DFT results

compound; symmetry; case; method; result
Sc2Al3SiGe; P-1; +3% (001) biaxial strain; DFT (PBEsol); volume 17.8 Å³ per atom
Zn3Al2S5Se; R3; -; PET-OMat-S (machine-learned potential); formation enthalpy -0.91 eV/atom
InGa6As6Sb; R3m; under an applied pressure of 6 GPa; r2SCAN meta-GGA; "lattice parameter a 3.994 Å; c-axis length 68.75 Å; mass density 5.793 g/cm³; ⟨d_NN⟩ 2.416 Å; distance from arsenic to the closest atom in its first coordination shell 2.385 Å; longest As bond length in the first coordination shell 2.571 Å"
alpha-antimony telluride; -; +2.4% shear deformation between [11-20] and [1-100]; r2SCAN+D3(BJ); "E(ε) − E(0) 1.701 meV/atom; tangential stress 0.693 GPa"
Ta3TiMn8Ga4; Pm-3m; -; DFT (PBEsol); volume 13.0 Å³ per atom
TiGeO4; Cmmm; -; r2SCAN meta-GGA; volume 9.9 Å³ per atom
Cd4MgHgSe4Te2; Pmm2; at 6 GPa; r2SCAN0+SOC; volume 27.3 Å³ per atom
Pd3Au; Cmmm; -; r2SCAN-L; "density of states N(E) averaged over approximately E_F ± 0.2 eV 1.500 states/eV per atom; ⟨v_F⟩ 2.588 10⁵ m/s"